Formula & Symmetry & Case & Functional & Result \\
\hline
La$_2$SSe$_2$ & P-6m2, No. 187 & -0.5% biaxial strain in the (10-10) plane & PET-OMat-S+D3(BJ) (machine-learned potential) & strain energy per atom 0.369 meV per atom; mean in-plane stress (negative in compression) -0.352 GPa \\
hexagonal YAlO$_3$ & - & +4.5% biaxial strain in the (11-20) plane, other dimensions held & PET-OMat-S (machine-learned potential) & strain energy per atom 54.13 meV per atom; mean in-plane stress (negative in compression) 14.39 GPa \\
ordered ZnS$_{0.5}$Se$_{0.5}$ & P3m1, No. 156 & -2.4% biaxial strain in the (0001) plane & DFT (LDA) & strain energy per atom 11.79 meV per atom; mean in-plane stress (negative in compression) -3.991 GPa \\
ordered Mg$_{0.5}$Zn$_{0.5}$O & P3m1, No. 156 & -0.75% biaxial strain in the (11-20) plane & PET-MAD-S 1.6 (machine-learned potential) & strain energy per atom 0.698 meV per atom; mean in-plane stress (negative in compression) -1.252 GPa \\
Hf2ZrTiO8 & P-42m & -0.75% biaxial strain in the (001) plane & DFT-PBEsol & strain energy per atom 1.699 meV per atom; mean in-plane stress (negative in compression) -3.436 GPa \\
LaSi2NbO8 & I-4m2 & +1.5% biaxial strain in the (001) plane & DFT-PBE & strain energy per atom 4.122 meV per atom; mean in-plane stress (negative in compression) 3.814 GPa \\
ordered Ga$_{0.75}$Al$_{0.25}$As & R3m, No. 160 & +1.5% uniaxial strain along [1-100] & PET-OMat-S (machine-learned potential) & strain energy per atom 1.724 meV per atom; longitudinal stress in uniaxial tension (+) or compression (−) 1.517 GPa \\
Sn$_3$Ge$_2$SiN$_8$ & C2/m, No. 12 & +2% uniaxial strain along [001] & PET-OMat-S (machine-learned potential) & strain energy per atom 4.477 meV per atom; longitudinal stress in uniaxial tension (+) or compression (−) 6.213 GPa \\